We ran r2SCAN meta-GGA on HgCdSTe [R3m] and found that its formation energy from the elements is -0.41 eV/atom.

When Al2NP [P-4m2] is calculated with GGA-PBEsol (remark: doubtful: it includes the strain energy of another functional's geometry), the formation energy from the elements is -0.81 eV/atom.

When scheelite-type AgTcO4 [I4_1/a] is calculated with r2SCAN meta-GGA, the formation energy from the elements is -1.23 eV/atom.

When Ti4AlCN2 [P3m1] is calculated with LAK, the formation energy from the elements is -1.31 eV/atom.